Computed values

[r2SCAN] Hf2VFe3 [R-3m]: imaginary dielectric function ε_2 (interband only) at 0.5 eV = 32, imaginary dielectric function ε_2 (interband only) at 0.75 eV = 27, imaginary dielectric function ε_2 (interband only) at 1 eV = 30, imaginary dielectric function ε_2 (interband only) at 1.25 eV = 30, imaginary dielectric function ε_2 (interband only) at 1.5 eV = 32, imaginary dielectric function ε_2 (interband only) at 2 eV = 30
[r2SCAN] BaIn₃MgRh [Pmma, #51]: heat of formation = -0.54 eV/atom
[r2SCAN shifted to the HSE06 gap] BiCa₃Cl₃O₃ [Pnma, #62]: refractive index along the a axis at 589 nm = 1.91, refractive index n_b at 589 nm = 1.91, refractive index for 589 nm light polarised parallel to the c-axis = 1.89
[r2SCAN] PPt₅Zn [P4/mmm, #123]: imaginary dielectric function ε_2 (interband only) at 0.5 eV = 33, imaginary dielectric function ε_2 (interband only) at 0.75 eV = 24, imaginary dielectric function ε_2 (interband only) at 1 eV = 28, imaginary dielectric function ε_2 (interband only) at 1.25 eV = 44, imaginary dielectric function ε_2 (interband only) at 1.5 eV = 42, imaginary dielectric function ε_2 (interband only) at 2 eV = 32
[r2SCAN] YTiSi [P4/nmm]: modulus of elasticity in shear = 60.5 GPa, tensile modulus = 149 GPa, Poisson ratio = 0.23, theoretical density = 4.41 g/cm3, bulk modulus of elasticity = 93.2 GPa, A_U = 0.65
[r2SCAN] Au4Sn3Bi [Cmmm]: average Bader charge of Au = -0.73 e, average Bader charge of Sn = 0.77 e, average Bader charge of Bi = 0.62 e
[r2SCAN] RbBC4N4 [I41/a]: m_e* = 17.00 m_0
[r2SCAN+rVV10] Ag₂Br₈In [C2/m, #12]: NN Br–Br separation = 2.36 Å, d_NN(Ag–Br) = 2.62 Å, d_NN(In–Br) = 2.65 Å